InHfMg (space group P6₃/mmc, hexagonal) was studied in r2SCAN, where its interband ε2 (0.5 eV) equals 25, its interband ε2 (0.75 eV) equals 37, its interband ε2 (1 eV) equals 32, its interband ε2 (1.25 eV) equals 27, its interband ε2 (1.5 eV) equals 23 and its interband ε2 (2 eV) equals 22.

Within r2SCAN, ScRh5Ga4 (space group P4/mmm) is found to have an interband ε2 (0.5 eV) of 28, an interband ε2 (0.75 eV) of 33, an interband ε2 (1 eV) of 31, an interband ε2 (1.25 eV) of 26, an interband ε2 (1.5 eV) of 19 and an interband ε2 (2 eV) of 17.